Calculated properties

Within r2SCAN, trigonal Mg3Mn3Se4Te2 in P3m1 (biaxially strained by +2% in the (0001) plane) (remark: not the ground state) is found to have an atomic volume of 28.8 Å³/atom.
trigonal Cr7Al2 in P-3m1 was studied in r2SCAN (remark: without LO-TO splitting), where its maximum zone-center phonon frequency (no LO-TO splitting) equals 409 cm^-1.